Computed values

With PBEsol ΔSCF on r²SCAN+rVV10 geometries, we obtain for a Si atom (in C5H12CuSi; bonded to 4 C) of the adsorbed product of the step O-H* + Cu(hfac)(vtms) → O-Cu(vtms)* + Hhfac (vtms = vinyltrimethylsilane) on (-111)-oriented monoclinic HfO2 after surface hydroxylation (2.3 × 10¹⁴ terminal and 2.3 × 10¹⁴ bridging OH groups/cm²) (coverage 0.76 × 10¹⁴ cm⁻²) (remark: not checked against measurements; the product may have lower forms) a core-level Si 2p3/2 binding-energy shift (relative to Si bonded to 4 C in gaseous Cu(hfac)(vtms)) of -0.64 eV.